Computed values

## PbCaRb₂F₆ [Fm3̄m]
r2SCAN results
mean Bader charge (Rb): 0.91 e
mean Bader charge (Ca): 1.66 e
mean Bader charge (Pb): 1.58 e
mean Bader charge (F): -0.84 e